Simulation summary

According to TASK, H interstitial near the interface of SiO₂ on the (0001) and (000-1) faces of 4H-SiC, model 3 (1.2 Å into a-SiO₂ from interface 1 (Si-face 4H-SiC(0001)/SiO₂), coordinated by 1 C in charge state +1, by 1 Si in charge state -1) (remark: one site in one model; shallow levels aren't counted) has a stable charge with the Fermi level at the VBM of 4H-SiC of 1 e and a stable charge with the Fermi level at the CBM of 4H-SiC of -1 e.